First-principles data

HSE gives a (0001) slab of palladium selenide (Pd<sub>3</sub>Se<sub>2</sub>) (R32, No. 155) (film thickness 5.2 Å) a density of states within about 0.2 eV of the Fermi energy of 0.544 states/eV per atom.